Calculated properties

Compound; Symmetry; Case; Theory; Result
calcium titanium nitride (CaTi3N4); No. 166; -; isotropic Eliashberg theory in r2SCAN; superconducting critical temperature Tc from the isotropic Eliashberg equations 4.2 K
Sc2Rh5ZnB2; P4/mbm; -; r2SCAN; "λ⟨ω²⟩ (r2SCAN, with any SOC correction) 276 meV²; logarithmically averaged phonon energy ħω_log 19.6 meV"
barium lanthanum copper sulfide (BaLaCuS3); No. 62; -; HSE06; calculated Eg 1.97 eV
scandium titanium nitride (Sc2Ti2N3); No. 166; (10-17) face; r2SCAN; work function φ 3.19 eV